crystal; case; functional; remark; result
α-quartz silica; complex formed by a C dopant on a Si site and interstitial Li, ground-state structure at each charge state q; DD-r²SCAN; "the supercell may bias an open shell's anisotropy; not checked against measurements"; "biaxial strain coefficient of the formation energy, (001) plane, tensile strain positive, charge state q = 0 -29 meV/%; strain derivative of the defect formation energy for uniaxial stress along [100] (tensile strain positive), charge state 0, minimum over defect orientations -47 meV/%; dE_f/dε for uniaxial stress ∥ [100] (ε > 0 in tension, q = 0, max. over orientations) 13 meV/%"
a-InGaZnO (In:Ga:Zn = 5:1:6); "O atom (neighbours Zn at 1.90 Å (which has 3 O), Zn at 1.91 Å (3 O), Zn at 1.98 Å (5 O), In at 2.23 Å (5 O); 3.08 Å from the defect) at an O vacancy (charge +2; the missing O was bonded to 4 Zn; nearest metals Zn at 2.5 Å, Zn at 2.6 Å, Zn at 2.6 Å, Zn at 2.9 Å and Zn at 3.0 Å)"; r²SCAN with half a core hole; "such values missed their lab check; a learned potential made the glass"; "O K-edge absorption onset shift relative to the same atom without the defect 0.22 eV; shift of the intensity-weighted mean energy of the O K-edge absorption vs. the same atom with the defect absent 0.11 eV"